Computed values

| Formula | Symmetry | Case | Functional | Remark | Result |
|---|---|---|---|---|---|
| GaN (gallium nitride) | - | Cr$_{\mathrm{Ga}}$, neutral, 3 unpaired electrons, 1e20 defects/cm³ | r2SCAN + T-matrix and Boltzmann transport | this method missed its lab check; leaves out scattering by the defect's spin or reorientation | avg. phonon-defect scattering rate (ΔIFC only, f = 1 THz) 0.37 ns⁻¹; avg. phonon-defect scattering rate (ΔIFC only, f = 1.5 THz) 2.3 ns⁻¹; avg. phonon-defect scattering rate (ΔIFC only, f = 2 THz) 9.4 ns⁻¹; avg. phonon-defect scattering rate (ΔIFC only, f = 3 THz) 67 ns⁻¹; avg. phonon-defect scattering rate (ΔIFC only, f = 4 THz) 48 ns⁻¹; avg. phonon-defect scattering rate (ΔIFC only, f = 6 THz) 19 ns⁻¹ |
| clean (10$\bar{1}$0) surface of AlN | - | C atom (bonded to 2 F and C) of intact adsorbed hexafluorobutadiene, coverage 1.08 per nm² | r2SCAN on r2SCAN+rVV10 geometries | at best metastable, as a reacted form is lower | ground-state Bader charge of C 1.37 e |
| beta-Ga2O3 | C2/m | Pb on Ga's site, charge 0, spin 1/2, on the Ga site with 6 O at a mean 2.00 Å, about Cs symmetry, nucleus: Ga with 4 O at 1.81 to 1.85 Å, 3.44 Å from the atom with the most spin, mean of 2 alike | DD-PBE0 on HSE06 geometries | this charge is never the stable one | ⁶⁹Ga quadrupole coupling constant 22.8 MHz; N↑ − N↓ in the atom's Voronoi cell 0.004 electrons |
| F adsorbed on clean W(100), coverage 5.0 nm⁻² | - | reaction HF(g) → F(surface) + 1/2 H2(g), 0.80 nm² cell | RPBE//r2SCAN+rVV10 | r2SCAN+rVV10 missed its lab check; r2SCAN+rVV10's magnetism here may be an artefact | integral reaction energy at this coverage, averaged from zero coverage -1.61 eV |
| clean Si$_{0.5}$Ge$_{0.5}$(100)-p(2×2) with buckled dimers | - | surface Si atom (bonded to 3 Ge, and to F of the adsorbate; 0.5 Å below the adsorbate-free surface's top heavy atom) beside reacted BF3 (split into BF2 (on Ge) and F (on Si)), coverage 0.82 per nm² | HSE06 ΔSCF on r2SCAN+rVV10 geometries | its lab check passed, but had no case like this; one random arrangement of the alloy; other products may be lower | binding energy E$_{b}$ of the silicon 2p3/2 level with respect to the vacuum level of the surface without adsorbates (calibrated to one measured line) 105.30 eV; silicon 2p3/2 core-electron binding energy shift (ΔCEBE) from the same level in the substrate 1.07 eV |
| TiSi$_{2}$ (titanium disilicide) | Fddd | C54 structure, axes b < a < c, in compression along [100], other stresses relaxed | r2SCAN | past the first instability in r2SCAN | minimum Si–Si distance at maximum stress among atoms that are neighbors in the unstrained crystal 2.27 Å; longest Si–Si bond length at peak stress (bonds as defined in the unstrained crystal) 2.72 Å; shortest interatomic distance d(Ti–Si) at the highest stress for pairs that were neighbours before straining 2.37 Å; max. Ti-Si interatomic distance at max. stress (zero-strain neighbor list) 2.68 Å |
| I adsorbed on clean Rh(111), coverage 1.3 nm⁻² | - | 0.75 nm² cell | r2SCAN+rVV10 | its electronic state is in doubt; r2SCAN+rVV10's magnetism here may be an artefact | mean net atomic charge (Bader) before modification, surface Rh that gains 1 added I neighbours -0.05 e; q_Rh from Bader analysis, averaged over surface Rh with 1 bonded added I, after modification -0.02 e; starting mean length of the surviving Rh–Rh back bonds at surface Rh to which 1 added I will be bonded 2.668 Å; mean Rh–Rh back-bond length after modification, intact back bonds of surface Rh bonded to 1 added I 2.695 Å |
| 4H-silicon carbide | P6$_{3}$mc | H interstitial defect neighboring a vanadium substitutional on Si, 4H polytype, charge -2, spin 1, on the quasi-cubic site of Si, about Cs symmetry, nucleus: Si with 4 C at 1.83 to 1.90 Å, 3.16 Å from the atom with the most spin, mean of 3 alike | r2SCAN on HSE06 geometries | - | N↑ − N↓ in the atom's Voronoi cell 0.010 electrons |